DFT results

HF/HCOOH at 175 °C and 3000 Pa / PBE-D3 (remark: the pressure is the additive's, beside 1,000 Pa of HF) / additive's share of the nitride etching rate: 0.98 / E(TS) on oxide with the co-reactant: 0.03 eV / log10 of the nitride etching rate in nm min⁻¹: 1.26 / log₁₀ S (selectivity for nitride): 5.91